DFT results

Q: What does DFT (r2SCAN) give for Sc₂TaFe (P4mm, tetragonal)?
A: The Sc spin moment magnitude (with SOC) is 0.20 μB, the Ta spin moment magnitude (with SOC) is 0.20 μB, the Fe spin moment magnitude (with SOC) is 1.78 μB and the total spin magnetic moment with spin-orbit coupling is 1.51 μB per formula unit.

Q: What does DFT (r2SCAN) give for CePuAl₄ (F4̄3m, cubic)?
A: The Ce spin moment magnitude (with SOC) is 0.84 μB, the Pu spin moment magnitude (with SOC) is 5.02 μB and the total spin magnetic moment with spin-orbit coupling is 6.62 μB per formula unit.